[r²SCAN+rVV10] FeAl3 [P42/mnm]: shear modulus = 83 GPa, modulus of elasticity = 203 GPa; vs expt.: FeAl3 (C2/m): Young's modulus 136 GPa
[r²SCAN+U+rVV10] calcium ferrite [Cmcm, #63]: shear modulus = 93 GPa, modulus of elasticity = 239 GPa